Simulation summary

1. NaAuI4O12 [P1, no. 1], I-site W (site 2 of 4), 1 out of 8: r²SCAN (remark: doubtful: two programs disagree under PBEsol) substitution energy -5.97 eV